First-principles data

4H-SiC, pair made of silicon on the carbon site and a missing carbon atom, C(k) and C(k) sites, total magnetization 1 μ_B (q = -1) and 0 μ_B (q = -2) | HSE (remark: the same atoms are lower as another defect; it has rearranged away from the named sites; the carrier changes its orbital on the way; one vibration describes it poorly; such barriers missed their lab check, and real ones can be far lower) | classical electron trapping barrier from configuration-coordinate potential energy curves, defect charge -1 before capture 0.25 eV | activation barrier for capture of an electron at charge -1, Marcus model 0.06 eV | Marcus-theory energy barrier to hole capture, initial charge -2 1.91 eV